DFT results

The (100) face of BiPd₈Pt₂ (C2/m) (film 13.8 angstroms in thickness) was studied in r²SCAN, where its mean density of states in a window of roughly ±0.2 eV centred on EF equals 1.135 states/eV per atom.
Within BEEF-vdW, the (112̄0) face of GaTi₂N (R3m) (film 7.4 angstroms in thickness) is found to have a theoretical band-gap energy of 0.0 eV.
Bi₂Fr₉Sb (Immm) was studied in OFR2 (remark: doubtful: it includes the strain energy of another functional's geometry), where its formation energy from the elements equals -0.4 eV per atom.
Within SG4, ZnSc₂Y (P4/mmm) is found to have a mean density of states in a window of roughly ±0.4 eV centred on EF of 1.293 states/eV per atom.
Within DFT-LDA, the (001) face of CsHS₂O₇ (P1̄) (film 8.6 angstroms in thickness) is found to have a CBM depth below vacuum of 1.9 eV.
A nanosheet of Pt₂SSe₂Te (P2₁) (3 layers thick) was studied in mTASK (remark: doubtful), where its ionization potential (IP) equals 5.7 eV.
The (110) face of Al₄Ni₂RhIr (P4/mmm) (film 8.3 angstroms in thickness) was studied in r²SCAN, where its theoretical band-gap energy equals 0.0 eV.
A neutral Au antisite on the La site in Sn₄Au₃AgLa₂ (P4̄m2) (relative to the pure elements, supercell of 30 atoms) was studied in r2SCAN+SOC (remark: doubtful: it includes the strain energy of another functional's geometry), where its defect formation enthalpy ΔHf equals 4.0 eV.